Simulation summary

HSE03 gives W₂As₃ in #12 a density of states within about 0.4 eV of the Fermi level of 0.289 states/eV per atom.

DFT (r2SCAN) predicts that TaPtGe in P21/m has a density of states within about 0.4 eV of the Fermi level of 0.350 states/eV per atom, a shear modulus (Hill average) of 77.35 GPa, a Young's modulus (Hill average) of 204.9 GPa, a Poisson's ratio (Hill average) of 0.324, a longitudinal speed of sound in a polycrystal of 4.404 km/s and a transverse speed of sound in a polycrystal of 2.245 km/s.